First-principles data

When FrHgF5 (space group Imma) is calculated with DFT-r2SCAN, the mean atoms-in-molecules (AIM) charge on Fr is 0.99 e, the mean atoms-in-molecules (AIM) charge on Hg is 1.91 e and the mean atoms-in-molecules (AIM) charge on F is -0.58 e.
We ran r²SCAN+rVV10 on V2WTe6 (space group C2/m) (remark: metallic, and in good metals electrons carry most of the heat) and found that its ratio of bulk modulus to shear modulus is 1.38, its longitudinal sound velocity vL is 2.80 km/s, its transverse wave speed cT is 1.70 km/s, its average acoustic velocity is 1.88 km/s, its Debye characteristic temperature is 189 K and its lower limit of lattice thermal conductivity is 0.39 W m⁻¹ K⁻¹.